Calculated properties

crystal	symmetry	case	theory	workfunction [eV]	experiment
mawsonite (SnFe2Cu6S8)	-	(111) slab, outermost layer Cu2FeSnS4, subsurface Cu4FeS4	r²SCAN	5.49	-
CuAgGeSe3(110) slab	Cc, monoclinic	outermost layer Se, subsurface Cu	r²SCAN	5.23	-
Al8YLa3(0001) slab	P3m1, trigonal	outermost layer a half layer of Al, subsurface La	r²SCAN	2.42	-
half-Heusler PtDySb(100) slab	-	outermost layer Pt, subsurface DySb	r²SCAN	3.80	-
In4Ag2Ca3(010) slab	C2/m, monoclinic	outermost layer In4Ag2Ca3, subsurface In4Ag2Ca3	r²SCAN	3.82	-
GdNi4P2	P42/mnm	(100) surface, ending in half a plane of Gd over Ni	r²SCAN	2.79	-
Ni	Fm-3m	(100) surface, ending in Ni over Ni	r²SCAN	4.96	work function 4.84 eV (single crystal, (100) face)
Pt2BaSb2(11-1) slab	C2/m, monoclinic	outermost layer Sb, subsurface Pt and Sb	r²SCAN	4.67	-